compound	space group	case	method	result
Cr2FeSrO8	#164	uniaxial [11-20] strain of -1%	HSE06	density of electronic states g(E) within roughly 0.4 eV on either side of the Fermi level 0.161 states/eV per atom; spin polarization around the Fermi energy -100 %; largest single-site spin moment (m_max) 4.053 μ_B
AlCr2HfC2	#194	-	r2SCAN+rVV10	density of electronic states g(E) within roughly 0.4 eV on either side of the Fermi level 0.415 states/eV per atom; spin polarization around the Fermi energy 44.23 %; largest single-site spin moment (m_max) 1.959 μ_B
In4Pd4Co4Zr3Hf	#215	in the HfZr3Co4Ni4In4 lattice	HSE06	density of electronic states g(E) within roughly 0.4 eV on either side of the Fermi level 0.190 states/eV per atom; spin polarization around the Fermi energy 50.30 %; largest single-site spin moment (m_max) 1.864 μ_B
bismuth monotelluride	#225	-	PBEsol	density of electronic states g(E) within roughly 0.4 eV on either side of the Fermi level 0.739 states/eV per atom
CuNi2Sc3	#164	-2.4% (0001) biaxial strain	vdW-DF3-opt1	density of electronic states g(E) within roughly 0.4 eV on either side of the Fermi level 0.717 states/eV per atom
Rh12V3Zr	#229	-	r2SCAN	density of electronic states g(E) within roughly 0.4 eV on either side of the Fermi level 0.691 states/eV per atom
Ti2TaHfO8	#12	-	PBEsol	density of electronic states g(E) within roughly 0.4 eV on either side of the Fermi level 0.453 states/eV per atom; spin polarization around the Fermi energy 42.20 %; largest single-site spin moment (m_max) 0.356 μ_B
W3Si5C8	P3m1	-	HSE06	density of electronic states g(E) within roughly 0.4 eV on either side of the Fermi level 0.272 states/eV per atom
NbMoTe4	P-3m1	-	rev-vdW-DF2	density of electronic states g(E) within roughly 0.4 eV on either side of the Fermi level 0.480 states/eV per atom
PtPdB	#8	-	LDA	density of electronic states g(E) within roughly 0.4 eV on either side of the Fermi level 0.274 states/eV per atom
PdNbSi	#62	-	LDA	density of electronic states g(E) within roughly 0.4 eV on either side of the Fermi level 0.575 states/eV per atom
Pt3Pd9Hf2Sc2	#8	-	r2SCAN-L	density of electronic states g(E) within roughly 0.4 eV on either side of the Fermi level 0.475 states/eV per atom